formula  space group  method  mean atomic volume [Å³ per atom]
Ta2N3Cl  Fmmm  DFT-r2SCAN  16.0